Computed values

With transition-state theory on RPBE//r²SCAN+rVV10, we obtain for the reaction Y-O-H* + AlMe3 → Y-O-AlMe2* + CH4 (next cycle's ligand exchange; following O-H* + YCp3 → O-Y(C5H5)2* + CpH and then O-Y(C5H5)2* + H2O → O-Y(C5H5)(OH)* + CpH and then O-Y(C5H5)(OH)* + H2O → O-Y(OH)2* + CpH; the grafted Y is bonded to three O and one OH of the surface) on α-cristobalite SiO2(101) with 4.9 single silanols per nm² (1.63 nm² cell) (remark: r2SCAN+rVV10 missed its lab check on barriers; a surface group had already gained or lost an atom, unlike in the equation; the starting fragment isn't quite the equation's) a base-10 logarithm of the forward reaction rate constant (s⁻¹) from the adsorbed complex at 100 °C of 0.9, a base-10 logarithm of the forward reaction rate constant (s⁻¹) from the adsorbed complex at 200 °C of 3.5, a base-10 logarithm of the forward reaction rate constant (s⁻¹) from the adsorbed complex at 300 °C of 5.2 and a base-10 logarithm of the forward reaction rate constant (s⁻¹) from the adsorbed complex at 400 °C of 6.3.